LiFeNbO4 in Imma, +1.5% shear strain between [100] and [010] | GGA-PBE | average nearest-neighbor distance ⟨dNN⟩ 2.021 Å | minimum first-shell distance around O 1.991 Å | maximum first-shell bond length around oxygen 2.212 Å
SnZnO2 in P4mm, at 0.5 GPa | PBE+D3+U | electron effective mass m* 0.50 m₀
Sb2Fe4O9 in Cc | r²SCAN | net magnetic moment μ 1.07 Bohr magnetons per atom
Ta2S5 in Pmmn | HSEsol | computed Eg^dir 1.864 eV
ordered W0.25Mo0.75S0.25Se1.75, 2D sheet, -2% biaxial strain in its plane | LAK (remark: doubtful) | ionization potential (IP) 5.54 eV
α-NaOH in Cmcm, -0.5% uniaxial strain along [100] | WC (remark: doubtful) | hole effective mass (harmonic mean over directions) 1.402 m₀
NiCuAl2 in P4/mmm, +2% uniaxial strain along [001] | r²SCAN | mean density of states in a window of roughly ±0.2 eV centred on EF 0.213 states/eV per atom | ⟨vF⟩ 9.479 10⁵ m/s | E(ε) − E(0) 1.181 meV atom⁻¹ | uniaxial stress (+ tensile, − compressive) 1.607 GPa
Co4InBi in P-6m2, at 12 GPa | GGA-PBEsol (remark: doubtful) | minimum first-shell distance around Co 2.432 Å
ordered Hf0.5Ti0.5Te2 in P-3m1, -1.5% uniaxial strain along [11-20] | PBE+D3(BJ) | mean atomic volume 26.6 Å³ per atom
GeSiO4 in Ima2 | MACE-MPA-0+D3(BJ) (machine-learned potential) | mean atomic volume 20.7 Å³ per atom
ordered Si0.375Ge0.625 in Pmm2, +1.5% biaxial strain in the (100) plane | GGA-PBEsol | mean atomic volume 22.3 Å³ per atom
In3Ga2P4As in R3m | GGA-PBE | cell length a 4.119 Å | unit cell dimension c 50.52 Å | ρ 4.582 g/cm3 | average nearest-neighbor distance ⟨dNN⟩ 2.471 Å
SrNiSe2O6 in C2/c | PBE+U | net magnetic moment μ 0.20 Bohr magnetons per atom
ordered CdS0.8Se0.2 in R3m | PBE+D3 | computed Eg^dir 0.658 eV
SnSi5 in P3m1 | GGA-PBE (remark: without LO-TO splitting) | highest optical phonon frequency at Γ 477 cm-1
Na3Ag2F5 in Immm | GGA-PBE | mean atomic volume 14.3 Å³ per atom
FeNiB2 in Pmn2_1, -1% biaxial strain in the (001) plane | GGA-PBEsol | E(ε) − E(0) 2.508 meV atom⁻¹ | mean in-plane stress (negative in compression) -5.367 GPa
HfSiC2 in P6_3mc | r²SCAN | electron effective mass m* 0.56 m₀
TlCu2Br3 in Cmcm | r²SCAN | electron effective mass m* 0.55 m₀
ScGe2BiSe5 in P3m1 | rev-vdW-DF2 | mean atomic volume 25.1 Å³ per atom
Pd3Ag3Sn2 in Pmm2 | DFT-LDA | mean atomic volume 16.3 Å³ per atom
sodium metasilicate in Cmc2_1, +2% biaxial strain in the (010) plane | GGA-PBEsol | frequency of the lowest Γ-point optical mode (negative values denote imaginary frequencies) 136.4 cm-1 | relative permittivity εr (electronic contribution, averaged over directions) 2.449 | n_avg (long-wavelength limit, mean over directions) 1.565; vs lab value: unstrained Na2SiO3 (orthorhombic, Cmc21): refractive index = 1.52 (single listed value)
Fe2RuNi in R-3m | SevenNet-0 (machine-learned potential) | mean atomic volume 11.7 Å³ per atom
ordered Ta0.8Nb0.2C in R-3m, +1% biaxial strain in the (0001) plane | SevenNet-0 (machine-learned potential) | mean atomic volume 11.4 Å³ per atom
ordered MoSe0.5S1.5, 2D sheet, -0.8% uniaxial strain along a shortest lattice vector | GGA-PBEsol | electron effective mass m* 0.57 m₀
wurtzite MgTe in P63mc, -4.5% biaxial strain in the (0001) plane | HSE06@PBE | computed band gap 3.12 eV; vs lab value: unstrained MgTe (β, wurtzite, P63mc): band gap = 3.49 eV (direct)
boron nitride, 2D sheet | GFN1-xTB (tight binding) | mean in-plane stiffness (2D Young's modulus) 261.4 N/m
Si3C in P3m1 | GGA-PBEsol | mean atomic volume 14.5 Å³ per atom
VWGe2Si2 in Amm2 | PET-OMat-S (machine-learned potential) | frequency of the lowest Γ-point optical mode (negative values denote imaginary frequencies) 137.1 cm-1
Al2InN3 in P-3m1 | HSE06@PBE | computed band gap 3.59 eV
MoReS2Se2 in P-6m2 | PBE+D3(BJ) | cell length a 3.260 Å | unit cell dimension c 12.16 Å | ρ 7.479 g/cm3 | average nearest-neighbor distance ⟨dNN⟩ 2.458 Å
Hf2TaC3 in P-3m1 | revPBE (remark: doubtful: it includes the strain energy of another functional's geometry) | formation energy from the elements -0.92 eV/atom